DFT results

Crystal  Symmetry  Case  Method  Remark  Surface energy [J m⁻²]
Mg2Ga  P63/mmc  (10-10) surface, 10.8 Å film  HSE  doubtful: it includes the strain energy of another functional's geometry  0.57
Mo4C3  R3m  (11-20) face, d_slab = 4.5 Å  HSE  doubtful: it includes the strain energy of another functional's geometry  2.71
fluorite-type PtIn2  -  (3 1 1) face, d_slab = 5.8 Å  r²SCAN  -  1.16
Cu2RhSe4  P2/m  (0 0 1) face, d_slab = 17.1 Å  GGA-PBEsol  -  0.56
CuZrF6  C2/m  (0 0 1) face, d_slab = 12.4 Å  PBEsol+U  doubtful: it includes the strain energy of another functional's geometry  0.28
TaPt2  I4/mmm  (001) surface, 16.8 Å film  OFR2  doubtful: it includes the strain energy of another functional's geometry  2.45
Cd2HgTe3  Cmc21  (0 1 0) face, d_slab = 11.9 Å  rev-vdW-DF2  doubtful: it includes the strain energy of another functional's geometry  0.26
InBi  P4/nmm  (1 0 0) face, d_slab = 4.9 Å  GGA-PBEsol  -  0.40
Cs4TeHI  I4mm  (1 0 0) face, d_slab = 14.1 Å  WC  doubtful: it includes the strain energy of another functional's geometry  0.21
CaIrB  C2/m  (100) surface, 3.5 Å film  HSE  doubtful: it includes the strain energy of another functional's geometry  1.70
CdSnZn2Te4  C2/m  (1 0 0) face, d_slab = 20.5 Å  optPBE-vdW  doubtful: it includes the strain energy of another functional's geometry  0.33
AuCuIn4  P4/mmm  (1 0 1) face, d_slab = 14.8 Å  r²SCAN  -  0.72
Y4CuIn  P21/m  (010) surface, 10.4 Å film  LDA  doubtful: it includes the strain energy of another functional's geometry  1.39
SrIr4Ga2Ge4  I-42m  (0 0 1) face, d_slab = 4.5 Å  HSE  doubtful: it includes the strain energy of another functional's geometry  1.76
MgSc2In  Pmmm  (1 1 0) face, d_slab = 5.2 Å  PET-OMat-S (machine-learned potential)  -  1.02
Ag2In3  C2/m  (1 0 0) face, d_slab = 4.5 Å  HSE  doubtful: it includes the strain energy of another functional's geometry  0.52
BaCaHgBi2  Cmc21  (0 1 0) face, d_slab = 9.3 Å  vdW-DF-cx  doubtful: it includes the strain energy of another functional's geometry  0.58
Ti3Sn  Cmcm  (0 1 0) face, d_slab = 10.4 Å  MACE-MPA-0 (machine-learned potential)  -  1.42
PaCl4  I41/amd  (0 0 1) face, d_slab = 5.6 Å  MACE-MPA-0 (machine-learned potential)  -  0.08
PbO  P212121  (0 1 0) face, d_slab = 8.2 Å  HISS  doubtful: it includes the strain energy of another functional's geometry  0.24
TaNbC  P3m1  (11-20) face, d_slab = 4.7 Å  MS-B86bl  doubtful: it includes the strain energy of another functional's geometry  3.24
Heusler ZrNi2Ga  Fm-3m  (1 1 0) face, d_slab = 10.7 Å  GGA-PBEsol  -  1.76
Ni3Fe  P4/nmm  (1 0 0) face, d_slab = 3.7 Å  r²SCAN  -  2.46
Mg3N2  P63/mmc  (10-10) face, d_slab = 6.0 Å  HSE12  doubtful: it includes the strain energy of another functional's geometry  1.35
TiWN  I41md  (110) surface, 7.4 Å film  r2SCAN+SOC  -  3.06
Ta8Nb3  C2/m  (0 0 1) face, d_slab = 10.9 Å  GGA-PBEsol  -  2.98
HfZrNb2Sn2  I4mm  (1 0 0) face, d_slab = 8.0 Å  PET-OMat-S (machine-learned potential)  -  1.72
SrCo2Ga2  P4/nmm  (1 0 0) face, d_slab = 4.2 Å  PBEsol+SOC  -  0.93
BaOsFeO6  P312  (11-20) face, d_slab = 10.2 Å  CHGNet 0.3.0 (machine-learned potential)  -  0.44
Hf3ZrC2N2  R3m  (11-20) face, d_slab = 6.5 Å  r2SCAN+SOC  doubtful: it includes the strain energy of another functional's geometry  3.34
Mg4La2PtAg  Amm2  (110) surface, 3.9 Å film  GGA-PBEsol  -  0.93
AuCu2Zn  Pmm2  (110) surface, 4.3 Å film  vdW-DF-C09  doubtful: it includes the strain energy of another functional's geometry  1.69